Crystal; System; Method; Remark; Result
gaseous Zr(NEtMe)4; name: tetrakis(ethylmethylamido)zirconium (TEMAZ); G0W0@ωB97X-D3(BJ)//ωB97X-D3(BJ); not checked against measurements; "binding energy of occupied level 19, counted from the highest, with levels of like energy grouped 21.2 eV; binding energy of occupied level 20, counted from the highest, with levels of like energy grouped 23.6 eV; binding energy of occupied level 21, counted from the highest, with levels of like energy grouped 26.7 eV; binding energy of occupied level 22, counted from the highest, with levels of like energy grouped 35.5 eV"
gaseous SnCl2(OiPr); name: dichloro(isopropoxo)tin; G0W0@ωB97X-D3(BJ)//ωB97X-D3(BJ); not checked against measurements; "binding energy of occupied level 19, counted from the highest, with levels of like energy grouped 15.9 eV; binding energy of occupied level 20, counted from the highest, with levels of like energy grouped 17.2 eV; binding energy of occupied level 21, counted from the highest, with levels of like energy grouped 19.6 eV; binding energy of occupied level 22, counted from the highest, with levels of like energy grouped 22.8 eV; binding energy of occupied level 23, counted from the highest, with levels of like energy grouped 24.7 eV; binding energy of occupied level 24, counted from the highest, with levels of like energy grouped 24.7 eV"
gaseous SiH2(NEt2); name: (diethylamido)dihydridosilicon; G0W0@ωB97X-D3(BJ)//ωB97X-D3(BJ); not checked against measurements; "binding energy of occupied level 19, counted from the highest, with levels of like energy grouped 23.3 eV; binding energy of occupied level 20, counted from the highest, with levels of like energy grouped 24.5 eV; binding energy of occupied level 21, counted from the highest, with levels of like energy grouped 27.9 eV"
gaseous Ru(allyl)Br(CO)3; name: (allyl)bromotricarbonylruthenium; G0W0@ωB97X-D3(BJ)//ωB97X-D3(BJ); not checked against measurements; binding energy of occupied level 19, counted from the highest, with levels of like energy grouped 35.4 eV